Calculated properties

* P substituting for Al at the coincidence interface of Al3Sc(111) with Ru(0001), most stable site, one solute atom per 0.87 nm², matched at 3:13 surface cells, rotated by 16.1°, Ru strained by 2.7% and 2.7%: r²SCAN (remark: an idealized interface, with no sites tried inside the Ru) distance from the P solute to the nearest Ru atom 2.28 Å, distance from the P solute to the nearest Al atom 2.50 Å, distance from the P solute to the nearest Sc atom 2.73 Å, Bader charge of the P solute -1.19 e, Voronoi volume of the P solute 15.3 Å3
* P substituting for Ru at the metastable form of the coincidence interface of RuAl(110) with O-terminated α-quartz SiO2(0001), most stable site, one solute atom per 1.26 nm², matched at 10:6 surface cells, rotated by 0°, SiO2 strained by 1.1% and -1%: r²SCAN (remark: an idealized interface, with no sites tried inside the SiO2; the partner has distorted; the clean interface may be only metastable; the host has moments that may be an artifact; the interface was relaxed in a higher electronic state) distance from the P solute to the nearest Ru atom 2.28 Å, distance from the P solute to the nearest Al atom 2.67 Å, distance from the P solute to the nearest O atom 2.92 Å, Bader charge of the P solute -0.33 e, Voronoi volume of the P solute 16.6 Å3